DFT results

Crystal  Symmetry  Method  Result
monoclinic NiCu2Au8  C2/m, No. 12  r²SCAN  Ni 3d PDOS per atom integrated over occupied states 9.0; occupied Ni 3d band center relative to the Fermi level -0.99 eV; Cu 3d PDOS per atom integrated over occupied states 9.8; occupied Cu 3d band center relative to the Fermi level -2.40 eV; Au 5d PDOS per atom integrated over occupied states 9.8; occupied Au 5d band center relative to the Fermi level -4.54 eV
rhombohedral La12RuIr6  R-3, No. 148  r²SCAN  Ir 5d PDOS per atom integrated over occupied states 8.0; occupied Ir 5d band center relative to the Fermi level -2.61 eV
hexagonal La2CuGa3  P-6m2, No. 187  r²SCAN  Ga 4s PDOS per atom integrated over occupied states 1.1; occupied Ga 4s band center relative to the Fermi level -6.48 eV; Ga 4p PDOS per atom integrated over occupied states 2.3; occupied Ga 4p band center relative to the Fermi level -2.05 eV
tetragonal Ni15RhGe4  P4/mmm, No. 123  r²SCAN  Ge 4p PDOS per atom integrated over occupied states 3.1; occupied Ge 4p band center relative to the Fermi level -4.99 eV